Calculated properties

Calculations on tetragonal AuPd<sub>2</sub>V in P4/mmm, #123 with mBEEF yield a theoretical bandgap of 0.00 eV.
Calculations on tetragonal GeP<sub>2</sub>Sr in I-42d, #122 with evGW0@r2SCAN yield a theoretical bandgap of 1.52 eV.
Calculations on MgCdO2 in Pmmn with PET-OMAD-S (machine-learned potential) yield a bulk modulus K of 142 GPa.
With HSE06 hybrid DFT, we obtain for V2NbSi2 in P4/mbm (on the lattice of Ti2NbSi2) a theoretical bandgap of 0.00 eV.
Calculations on tetragonal I<sub>4</sub>InK<sub>3</sub> in I4/mmm, #139 (+3% uniaxial strain along [100]) with HSE06 hybrid DFT yield a theoretical minimum direct band gap of 2.932 eV.
With DFT (PBEsol), we obtain for TaNi2Si2 in I4/mmm (remark: without LO-TO splitting) a highest phonon wavenumber at q = 0 (without LO–TO splitting) of 564 cm^-1.
With DFT (PBEsol), we obtain for trigonal Hf<sub>2</sub>Rh<sub>9</sub>V in P-3m1, #164 a bulk modulus K of 258 GPa.
With HSE06 hybrid DFT, we obtain for cubic AgAsCa<sub>2</sub> in Fm-3m, #225 (remark: doubtful: the k-points may have missed a band edge, or a crossing of bands) a theoretical bandgap of 0.33 eV.
With r2SCAN+rVV10, we obtain for tetragonal MnNbPt<sub>2</sub> in P4/mmm, #123 a net magnetic moment μ of 0.49 Bohr magnetons per atom.
With HSE06 hybrid DFT, we obtain for cubic AuCuMgSn in F-43m, #216 (on the lattice of MgNiCuSn) a lowest zone-center optical phonon frequency (negative if imaginary) of 116.3 cm^-1.
Calculations on orthorhombic AcAg<sub>2</sub>BS<sub>4</sub> in I222, #23 (-2.4% uniaxial strain along [100]) with PET-OMat-S (machine-learned potential) (remark: without LO-TO splitting) yield a highest phonon wavenumber at q = 0 (without LO–TO splitting) of 619 cm^-1.
With HSE12+SOC, we obtain for BaSrPtZn in R3m a mean density of states in a window of roughly ±0.2 eV centred on E<sub>F</sub> of 0.477 states/eV per atom.